Computed values

AlBe gate on amorphous HfO2
functional: DFT (r2SCAN)
remark: a learned potential made the glass; this method failed a lab check: effective work function on HfO₂
effective gate work function φ_m,eff: 3.528 eV

largely disordered LaRe gate on amorphous HfO2, with 7 O/nm² at the interface
functional: DFT (r2SCAN)
remark: a learned potential made the glass; this method failed its lab check
effective gate work function φ_m,eff: 3.375 eV

Nb3Co gate on amorphous ZrO2
functional: DFT (r2SCAN)
remark: a learned potential made the glass; this method failed a lab check: effective work function on HfO₂
effective gate work function φ_m,eff: 3.908 eV

Zr3In gate on amorphous ZrO2
functional: DFT (r2SCAN)
remark: a learned potential made the glass; this method failed a lab check: effective work function on HfO₂
effective gate work function φ_m,eff: 3.709 eV

crystalline HfNbC2 on amorphous Al2O3 with 4.5 O/nm² between them
functional: DFT (r2SCAN)
remark: a learned potential made the glass; this method failed its lab check
effective gate work function φ_m,eff: 3.898 eV

Ni3Co gate on amorphous HfO2
functional: DFT (r2SCAN)
remark: a learned potential made the glass; this method failed a lab check: effective work function on HfO₂
effective gate work function φ_m,eff: 4.288 eV

Ca3Ru gate on amorphous SiO2
functional: DFT (r2SCAN)
remark: a learned potential made the glass
effective gate work function φ_m,eff: 3.017 eV
Φ_m of the separated electrode: 2.666 eV

Ir3Al gate on amorphous Al2O3
functional: DFT (r2SCAN)
remark: a learned potential made the glass; this method failed a lab check: effective work function on HfO₂
effective gate work function φ_m,eff: 4.512 eV

crystalline Nb3YN4 on amorphous ZrO2 with 7 O/nm² between them
functional: DFT (r2SCAN)
remark: a learned potential made the glass; this method failed its lab check
effective gate work function φ_m,eff: 4.544 eV

largely disordered HfLu gate on amorphous HfO2, with 7 O/nm² at the interface
functional: DFT (r2SCAN)
remark: a learned potential made the glass; this method failed its lab check
effective gate work function φ_m,eff: 3.314 eV

crystalline Nb3ZrC4 gate on amorphous ZrO2, with 2 O/nm² at the interface
functional: DFT (r2SCAN)
remark: a learned potential made the glass; this method failed its lab check
effective gate work function φ_m,eff: 3.645 eV

crystalline HfNbN2 on amorphous HfO2 with 2 O/nm² between them
functional: DFT (r2SCAN)
remark: a learned potential made the glass; this method failed its lab check
effective gate work function φ_m,eff: 3.927 eV